DFT results

BaGeP₂ (I-42d) / r2SCAN+rVV10 / root mean square atomic displacement (Ba, ∥ c, 298 K) 0.127 angstrom / root mean square atomic displacement (Ba, ⊥ c, 298 K) 0.104 angstrom / root mean square atomic displacement (Ge, ∥ c, 298 K) 0.094 angstrom / root mean square atomic displacement (Ge, ⊥ c, 298 K) 0.090 angstrom / root mean square atomic displacement (P, ∥ c, 298 K) 0.134 angstrom / root mean square atomic displacement (P, ⊥ c, 298 K) 0.093 angstrom
YTiSi₂O₇ (C2) / r2SCAN+U / Si rms displacement from equilibrium along a, ⟨u_a²⟩^(1/2), at 298 K 0.059 angstrom / rms displacement u_rms of Si along [010] at T = 298 K 0.064 angstrom / root mean square atomic displacement (Si, ∥ c, 298 K) 0.060 angstrom / O rms displacement from equilibrium along a, ⟨u_a²⟩^(1/2), at 298 K 0.078 angstrom / rms displacement u_rms of O along [010] at T = 298 K 0.083 angstrom / root mean square atomic displacement (O, ∥ c, 298 K) 0.086 angstrom
BaSrV₄N₈ (P-31m) / r2SCAN meta-GGA / root mean square atomic displacement (N, ∥ c, 298 K) 0.093 angstrom / root mean square atomic displacement (N, ⊥ c, 298 K) 0.086 angstrom
Ca₂W₃O₈ (Cm) / r2SCAN+U / O rms displacement from equilibrium along a, ⟨u_a²⟩^(1/2), at 298 K 0.074 angstrom / rms displacement u_rms of O along [010] at T = 298 K 0.073 angstrom / root mean square atomic displacement (O, ∥ c, 298 K) 0.074 angstrom
dysprosium(III) formate (R3m) / r2SCAN meta-GGA / root mean square atomic displacement (O, ∥ c, 298 K) 0.095 angstrom / root mean square atomic displacement (O, ⊥ c, 298 K) 0.110 angstrom
Ag2CdSnSe2S2 (Fmm2) / r2SCAN+rVV10 / Sn rms displacement from equilibrium along a, ⟨u_a²⟩^(1/2), at 298 K 0.120 angstrom / rms displacement u_rms of Sn along [010] at T = 298 K 0.123 angstrom / root mean square atomic displacement (Sn, ∥ c, 298 K) 0.121 angstrom / Se rms displacement from equilibrium along a, ⟨u_a²⟩^(1/2), at 298 K 0.208 angstrom / rms displacement u_rms of Se along [010] at T = 298 K 0.131 angstrom / root mean square atomic displacement (Se, ∥ c, 298 K) 0.141 angstrom
cobalt(III) phosphate (Pna2₁) / r2SCAN+U / Co rms displacement from equilibrium along a, ⟨u_a²⟩^(1/2), at 298 K 0.120 angstrom / rms displacement u_rms of Co along [010] at T = 298 K 0.121 angstrom / root mean square atomic displacement (Co, ∥ c, 298 K) 0.133 angstrom / P rms displacement from equilibrium along a, ⟨u_a²⟩^(1/2), at 298 K 0.118 angstrom / rms displacement u_rms of P along [010] at T = 298 K 0.117 angstrom / root mean square atomic displacement (P, ∥ c, 298 K) 0.123 angstrom
Cu₂HgSiSe₃S (Cm) / r2SCAN meta-GGA / S rms displacement from equilibrium along a, ⟨u_a²⟩^(1/2), at 298 K 0.098 angstrom / rms displacement u_rms of S along [010] at T = 298 K 0.105 angstrom / root mean square atomic displacement (S, ∥ c, 298 K) 0.090 angstrom
BaMn₂O(PO₄)₂ (C2) / r2SCAN+U / Ba rms displacement from equilibrium along a, ⟨u_a²⟩^(1/2), at 298 K 0.092 angstrom / rms displacement u_rms of Ba along [010] at T = 298 K 0.099 angstrom / root mean square atomic displacement (Ba, ∥ c, 298 K) 0.094 angstrom / Mn rms displacement from equilibrium along a, ⟨u_a²⟩^(1/2), at 298 K 0.074 angstrom / rms displacement u_rms of Mn along [010] at T = 298 K 0.090 angstrom / root mean square atomic displacement (Mn, ∥ c, 298 K) 0.087 angstrom
CdIn₄P₄Se (R3m) / r2SCAN+rVV10 / root mean square atomic displacement (Se, ∥ c, 298 K) 0.105 angstrom / root mean square atomic displacement (Se, ⊥ c, 298 K) 0.126 angstrom
NaAlP₂S₆ (Fdd2) / r2SCAN meta-GGA / Na rms displacement from equilibrium along a, ⟨u_a²⟩^(1/2), at 298 K 0.167 angstrom / rms displacement u_rms of Na along [010] at T = 298 K 0.164 angstrom / root mean square atomic displacement (Na, ∥ c, 298 K) 0.157 angstrom / Al rms displacement from equilibrium along a, ⟨u_a²⟩^(1/2), at 298 K 0.125 angstrom / rms displacement u_rms of Al along [010] at T = 298 K 0.109 angstrom / root mean square atomic displacement (Al, ∥ c, 298 K) 0.098 angstrom
Nb₃O₇F (Cm) / r2SCAN meta-GGA / Nb rms displacement from equilibrium along a, ⟨u_a²⟩^(1/2), at 298 K 0.054 angstrom / rms displacement u_rms of Nb along [010] at T = 298 K 0.060 angstrom / root mean square atomic displacement (Nb, ∥ c, 298 K) 0.054 angstrom / O rms displacement from equilibrium along a, ⟨u_a²⟩^(1/2), at 298 K 0.084 angstrom / rms displacement u_rms of O along [010] at T = 298 K 0.089 angstrom / root mean square atomic displacement (O, ∥ c, 298 K) 0.087 angstrom
Mn₂CrSe₃S (Cm) / r2SCAN meta-GGA / Se rms displacement from equilibrium along a, ⟨u_a²⟩^(1/2), at 298 K 0.096 angstrom / rms displacement u_rms of Se along [010] at T = 298 K 0.090 angstrom / root mean square atomic displacement (Se, ∥ c, 298 K) 0.091 angstrom / S rms displacement from equilibrium along a, ⟨u_a²⟩^(1/2), at 298 K 0.099 angstrom / rms displacement u_rms of S along [010] at T = 298 K 0.102 angstrom / root mean square atomic displacement (S, ∥ c, 298 K) 0.092 angstrom
indium sesquitelluride (Imm2) / r2SCAN+rVV10 / In rms displacement from equilibrium along a, ⟨u_a²⟩^(1/2), at 298 K 0.143 angstrom / rms displacement u_rms of In along [010] at T = 298 K 0.135 angstrom / root mean square atomic displacement (In, ∥ c, 298 K) 0.145 angstrom / Te rms displacement from equilibrium along a, ⟨u_a²⟩^(1/2), at 298 K 0.161 angstrom / rms displacement u_rms of Te along [010] at T = 298 K 0.133 angstrom / root mean square atomic displacement (Te, ∥ c, 298 K) 0.135 angstrom
CaCl₂·6H₂O (P321) / r2SCAN+rVV10 / root mean square atomic displacement (Ca, ∥ c, 298 K) 0.104 angstrom / root mean square atomic displacement (Ca, ⊥ c, 298 K) 0.118 angstrom / root mean square atomic displacement (O, ∥ c, 298 K) 0.156 angstrom / root mean square atomic displacement (O, ⊥ c, 298 K) 0.134 angstrom / root mean square atomic displacement (H, ∥ c, 298 K) 0.222 angstrom / root mean square atomic displacement (H, ⊥ c, 298 K) 0.189 angstrom
KH2PO3S (Cm) / r2SCAN meta-GGA / K rms displacement from equilibrium along a, ⟨u_a²⟩^(1/2), at 298 K 0.165 angstrom / rms displacement u_rms of K along [010] at T = 298 K 0.153 angstrom / root mean square atomic displacement (K, ∥ c, 298 K) 0.165 angstrom / H rms displacement from equilibrium along a, ⟨u_a²⟩^(1/2), at 298 K 0.162 angstrom / rms displacement u_rms of H along [010] at T = 298 K 0.153 angstrom / root mean square atomic displacement (H, ∥ c, 298 K) 0.164 angstrom